First-principles data

crystal & space group & functional & heat of formation [eV atom⁻¹] \\
\hline
tetragonal MoO (molybdenum monoxide) & P4̄m2 & r2SCAN+U & -1.18 \\
monoclinic TiPtEuTe₅ & P2₁/m & DFT (r2SCAN) & -0.88 \\
rhombohedral In₃Rh₂Co₆Ti₄Ge & R3̄m & DFT (r2SCAN) & -0.42 \\
HgNbSe3 & Cmcm & r2SCAN+rVV10 & -0.58 \\
cubic IrCd₃O₆ & Ia3̄ & DFT (r2SCAN) & -1.00 \\
monoclinic BrF₅ (bromine pentafluoride) & P2₁/c & r2SCAN+rVV10 & -1.03 \\
triclinic HfCO₄ & P1̄ & r2SCAN+rVV10 & -2.57 \\
trigonal Sb₂B₃N₃Te₃ & P321 & r2SCAN+rVV10 & -0.81 \\